We ran PBEsol on a (010) slab of CoB (cobalt monoboride) in Cmcm (3.6-Å-thick slab) and found that its density of states within about 0.2 eV of the Fermi level is 0.952 states/eV per atom.
When a sheet of NbTaS2Se2 is calculated with WC (remark: doubtful), the density of states within about 0.4 eV of the Fermi level is 0.647 states/eV per atom.
We ran SevenNet-0 (machine-learned potential) on CdHgSSe in R3m and found that its volume is 28.4 Å³ per atom.
When CdHgS2 in P3m1 is calculated with PBEsol, the lattice constant a is 4.149 Å, the lattice constant c is 6.745 Å, the density is 6.228 g/cm³, the mean distance to the nearest neighbour is 2.533 Å and the shortest distance between two atoms is 2.527 Å.
We ran LDA on Sc3In2N5 in R-3m and found that its lattice constant a is 3.204 Å and its lattice constant c is 38.49 Å.
We ran r²SCAN on a (001) film of Cu2S (copper(I) sulfide) (thickness of about 8 Å, with substitution of the outermost Cu by Li) and found that its ionization potential is 3.11 eV.
When a sheet of PtS2 (platinum disulfide) in P-3m1 (layer count 4) is calculated with optB88-vdW, the calculated smallest direct gap is 1.012 eV.
We ran HSE06 on a sheet of GeSSe in P3m1 (layer count 3) (remark: doubtful: the step to a band edge, which was taken from another method's bands, may not hold here) and found that its ionization potential is 5.83 eV.
When NaAg3Ge2S6 in P1 is calculated with PBE, the formation energy is -0.38 eV per atom.
When Sn incorporated on the Zr sublattice in cubic barium zirconate (sublattice concentration 1/8) is calculated with LDA, the substitution energy is 5.17 eV.
We ran LDA on a sheet of 3R-MoSSe (1-layer-thick film) (remark: doubtful) and found that its ionization potential is 5.52 eV.
When the (11-20) surface of MgLu in P-6m2 (9.8 Å film) is calculated with PET-MAD-S 1.6 (machine-learned potential), the surface energy is 1.02 J/m².
We ran r2SCAN+D3(BJ)-ATM on S incorporated on the F sublattice in Ta2F in Fmmm (sublattice concentration 1/12) (remark: doubtful: it includes the strain energy of another functional's geometry) and found that its substitution energy is 1.86 eV.
We ran PBE on a (11-20) slab of GaInSb2 in P3m1 (9.1-Å-thick slab) and found that its calculated band gap is 0.93 eV. In the lab, bulk Ga0.5In0.5Sb (alloy, F-43m) shows a band gap of 0.34 eV.
We ran PBE on Ga2CO in P3m1 and found that its density of states within about 0.4 eV of the Fermi level is 0.102 states/eV per atom.
When the (11-20) surface of InAuSb2 in R3m (6.8 Å film) is calculated with PBE, the surface energy is 0.21 J/m².
We ran PBE0@PBE on a neutral O vacancy (site 3 of 6) in TaNb2BiO10 in Amm2 (28-atom simulation cell) and found that its calculated widest gap near the Fermi level is 3.619 eV and its calculated gap between filled and empty levels is 3.619 eV.
We ran PBE on a neutral H interstitial in rhombohedral copper scandium oxide (28-atom simulation cell) and found that its net spin moment of the cell is 1 μB and its largest spin moment on one atom is 0.186 μB.
We ran r²SCAN on Zn substituting for Pt (site 1 of 3) in Pt3Al in P4/mbm (4.17% Zn) and found that its density of states within about 0.4 eV of the Fermi level is 0.432 states/eV per atom.
We ran MS2 on ZrTiO4 in I41/a (remark: doubtful: it includes the strain energy of another functional's geometry) and found that its energy of mixing from ZrO2 and TiO2 in the P42/nmc structure is -45.40 meV/atom.
We ran r²SCAN on the (001) surface of Li4RhH4 in I4/m (8.1 Å film) (remark: doubtful: it includes the strain energy of another functional's geometry) and found that its surface energy is 0.69 J/m².
We ran PBEsol on the (110) surface of FeCoB in Fmmm (5.3 Å film) and found that its surface energy is 3.05 J/m².
We ran PBEsol on a neutral O vacancy in Zn4SO3 in P-43m (32-atom supercell, referenced to the pure elements) (remark: doubtful: it includes the strain energy of another functional's geometry) and found that its formation energy is 4.03 eV.
When a (010) slab of Hf4ZrN5 in Immm (9.1-Å-thick slab) is calculated with PBE, the surface energy is 1.52 J/m².